crystal & space group & case & functional & remark & energy per atom referenced to the Fm$\bar{3}$m atomic arrangement [meV per atom] \\
\hline
GdAg2In & P4/mmm & P4/mmm order with 33% unlike pairs & HSE & doubtful: it includes the strain energy of another functional's geometry & 203.6 \\